First-principles data

a bilayer of WSSe (S-W-Se from the bottom) on MoSe2 in AbA AbA stacking, sites lettered from the bottom, anions in capitals, strained to a common lattice | HSE06-D3(BJ) on r2SCAN+rVV10 geometries (remark: not checked against measurements) | electrostatic potential difference (vacuum above minus vacuum below) 724.0 mV